Computed values

* B₃NP₂ (Imm2, No. 44): GLLB-SC electron effective mass 0.36 m₀
* AlBN2 (P3m1), +2.25% shear strain between [11-20] and [1-100]: HSEsol theoretical minimum vertical band gap 6.389 eV
* ScB₃As₄ (P-4m2, No. 115): r²SCAN min. optical phonon freq. at Γ (imag. as negative) 69.49 cm⁻¹
* Y3In (P4/mmm): rMS-RPBEl enthalpy of formation -0.29 eV atom⁻¹
* Sn₃SeS₅ (P3m1, No. 156): rVV10 reciprocal of the direction-averaged inverse hole effective mass 0.593 m₀, Hill shear modulus 20.04 GPa, VRH-averaged elastic modulus E 50.74 GPa, elastic modulus C11 110.7 GPa, elastic modulus C12 32.41 GPa
* CsBrF2 (Pnnm), +1.5% biaxial strain in the (010) plane, other dimensions held: HSE theoretical Eg 5.19 eV
* Ti4PtZn (P4/mmm): LAK density of states within about 0.2 eV of the Fermi energy 0.593 states/eV per atom
* La₂MnO₄ (I4/mmm, No. 139): HSE length of lattice vector a 3.942 angstrom, lattice parameter c 12.96 angstrom, D_calc 6.541 g/cm3, average nearest-neighbour interatomic distance 2.187 angstrom, minimum first-shell distance around O 1.971 angstrom, maximum distance from O to its first-shell neighbors 2.350 angstrom